When neutral Vac_Rh in tetragonal MgRhCo2C in P4/mmm, No. 123 (30-atom cell) is calculated with DFT (PBEsol), the avg. 1NN radial relaxation around the defect (+ outward, − inward) is -0.179 angstrom and the maximum host-atom displacement is 0.228 angstrom. When a neutral Cu vacancy in MgScNiCu in F-43m (32-atom cell) is calculated with r2SCAN meta-GGA, the avg. 1NN radial relaxation around the defect (+ outward, − inward) is -0.040 angstrom and the maximum host-atom displacement is 0.111 angstrom. We ran r2SCAN meta-GGA on a neutral Se vacancy in AgGa2Se4 in P-42m (28-atom cell) and found that its avg. 1NN radial relaxation around the defect (+ outward, − inward) is 0.599 angstrom and its maximum host-atom displacement is 0.718 angstrom. When neutral Vac_Zr in PbFCl-type ZrOS (24-atom cell) is calculated with r2SCAN meta-GGA, the avg. 1NN radial relaxation around the defect (+ outward, − inward) is 0.167 angstrom and the maximum host-atom displacement is 0.168 angstrom.